Simulation summary

* tetragonal V3Ti5N2 (I4/mmm): HSE06 hybrid DFT (remark: doubtful: the cell and its end members may not have kept one structure) mixing energy relative to Ti4N and V4N in the Pm-3m structure -46.99 meV/atom
* tetragonal V2Ti2N (P4/mmm): HSE06 hybrid DFT (remark: doubtful: the cell and its end members may not have kept one structure) mixing energy relative to Ti4N and V4N in the Pm-3m structure -38.94 meV/atom